First-principles data

underdense amorphous InGaZnO₄ of density 4.75 g/cm³, O atom (bonded to 1 In and 2 Zn at 1.88 to 1.99 Å), pristine, quenched model 4; HSE06 on r²SCAN geometries (remark: such values missed their lab check; a learned potential made the glass); quadrupole coupling C_Q of ¹⁷O: 5.77 MHz